Computed values

1. MnFeRu4SnSb (P4/mmm): r2SCAN meta-GGA density 10.57 g/cm³, energy above competing phases 1 meV/atom, cohesive energy 5.03 eV/atom, states at Fermi level 0.55 per eV per atom
2. CaFe2ScN3 (P2/m): r2SCAN meta-GGA density 4.37 g/cm³, energy above competing phases 176 meV/atom, cohesive energy 5.10 eV/atom, states at Fermi level 0.22 per eV per atom
3. Zr8MnRu3O2 (R-3m): r2SCAN meta-GGA density 7.85 g/cm³, energy above competing phases 53 meV/atom, cohesive energy 6.37 eV/atom, states at Fermi level 0.52 per eV per atom
4. SrTcO3 (C2/m): r2SCAN meta-GGA density 5.16 g/cm³, energy above competing phases 136 meV/atom, cohesive energy 5.61 eV/atom
5. MoS2 (P-6m2): r²SCAN+D4 density 4.47 g/cm³, energy above competing phases 22 meV/atom [lab value: MoS2 (molybdenite, P63/mmc): density 5.06 g/cm³]
6. Ni, nonmagnetic calculation: r2SCAN meta-GGA density 9.40 g/cm³, cohesive energy 4.51 eV/atom, states at Fermi level 3.419 per eV per atom [lab value: Ni (Fm-3m): density 8.9 g/cm³ (fibre); Ni (fcc, Fm-3m): cohesive energy 4.44 eV per atom]
7. BaCaVO(PO4)2 (P21/c): r²SCAN+U density 3.95 g/cm³, energy above competing phases -8 meV/atom
8. LaNbSe4 (P-1): r²SCAN+rVV10 density 6.19 g/cm³, energy above competing phases 75 meV/atom, cohesive energy 5.09 eV/atom, states at Fermi level 0.16 per eV per atom
9. alpha-MgSO4: r²SCAN+rVV10 density 3.07 g/cm³, energy above competing phases -92 meV/atom, cohesive energy 4.89 eV/atom [lab value: density 2.93 g/cm³; MgSO4 (phase not stated): cohesive energy 2708.1 kJ/mol (enthalpy of atomisation at 298 K)]
10. wolframite-type InVO4 (P2/c): r2SCAN meta-GGA density 5.79 g/cm³, energy above competing phases 56 meV/atom, cohesive energy 5.28 eV/atom [lab value: InVO4 (phase not stated): density 4.61 g/cm³ (crystalline phase)]
11. Bi2PN (P1): r²SCAN+rVV10 density 7.73 g/cm³, energy above competing phases 101 meV/atom, cohesive energy 3.44 eV/atom, states at Fermi level 0.11 per eV per atom
12. NaFe6P4 (P-6m2): r2SCAN meta-GGA density 5.86 g/cm³, cohesive energy 4.18 eV/atom, states at Fermi level 0.487 per eV per atom
13. Ag2GaAlO4 (C2/m): r2SCAN meta-GGA density 6.81 g/cm³, energy above competing phases 4 meV/atom, cohesive energy 4.74 eV/atom
14. CaFe2O3 (Pmmn): r²SCAN+U density 4.80 g/cm³, energy above competing phases 31 meV/atom
15. Cu2RuO3 (C2/m): r2SCAN meta-GGA density 6.72 g/cm³, energy above competing phases 85 meV/atom, cohesive energy 4.54 eV/atom, states at Fermi level 0.31 per eV per atom
16. Pb3ZrO5 (Pca21): r²SCAN+rVV10 density 8.33 g/cm³, energy above competing phases 41 meV/atom, cohesive energy 5.36 eV/atom
17. LiAgAl2Te4 (Pm): r²SCAN+rVV10 density 4.88 g/cm³, energy above competing phases 112 meV/atom, cohesive energy 3.29 eV/atom
18. Y2TiN2 (P21/m): r2SCAN meta-GGA density 5.21 g/cm³, energy above competing phases 158 meV/atom, cohesive energy 5.96 eV/atom, states at Fermi level 0.34 per eV per atom
19. CoPtGa2Te6 (P21/m): r2SCAN meta-GGA density 6.79 g/cm³, energy above competing phases 10 meV/atom, cohesive energy 3.32 eV/atom, states at Fermi level 0.19 per eV per atom
20. Ti2SeS2 (Cc): r²SCAN+rVV10 density 4.36 g/cm³, energy above competing phases -6 meV/atom, cohesive energy 5.32 eV/atom, states at Fermi level 0.45 per eV per atom
21. FrNdZnPo3 (Cmcm): r²SCAN+rVV10 density 7.34 g/cm³
22. RuAu3P3 (Pm): r²SCAN+rVV10 density 11.39 g/cm³, energy above competing phases 84 meV/atom, cohesive energy 4.38 eV/atom, states at Fermi level 0.21 per eV per atom
23. PtIn2Te5 (R3m): r²SCAN+rVV10 density 7.32 g/cm³, energy above competing phases 62 meV/atom, cohesive energy 3.35 eV/atom, states at Fermi level 0.15 per eV per atom
24. TaCoSi2 (Cmcm): r2SCAN meta-GGA density 9.62 g/cm³, energy above competing phases 41 meV/atom, cohesive energy 6.02 eV/atom, states at Fermi level 0.46 per eV per atom
25. Ca2CoAlO5 (P21/c): r²SCAN+U density 3.86 g/cm³, energy above competing phases 37 meV/atom
26. Na3BP2O8 (C2/c): r2SCAN meta-GGA density 2.74 g/cm³, energy above competing phases -7 meV/atom, cohesive energy 5.25 eV/atom [lab value: density 2.72 g/cm³ (monoclinic, X-ray density)]
27. Zn3TeSe2 (Imm2): r²SCAN+rVV10 density 5.50 g/cm³, energy above competing phases 16 meV/atom, cohesive energy 2.87 eV/atom
28. Zn2GeO3 (P-1): r2SCAN meta-GGA density 5.08 g/cm³, energy above competing phases 54 meV/atom, cohesive energy 4.07 eV/atom
29. GeSbSe4 (R-3m): r²SCAN+rVV10 density 5.22 g/cm³, energy above competing phases 144 meV/atom, cohesive energy 3.07 eV/atom, states at Fermi level 0.41 per eV per atom
30. Hg3O2(TeO3) (P63mc): r²SCAN+rVV10 density 9.17 g/cm³, cohesive energy 2.67 eV/atom
31. CaYF5 (P21/c): r²SCAN+U density 4.09 g/cm³
32. GeSbBr8 (R-3m): r²SCAN+rVV10 density 3.88 g/cm³, energy above competing phases 46 meV/atom, cohesive energy 2.43 eV/atom